[r²SCAN+rVV10] amorphous HfO2 with 6.7 OH per nm², etch step *Hf + *OH + HF(g) + HF(g) → *Hf-F + HF(g) + H2O(g) (HF turning OH into H2O, with a second HF as the proton's relay), 1.19 nm² cell (remark: one patch of a glass that a learned potential made): d(Hf–F) of the new bond in the product = 1.97 Å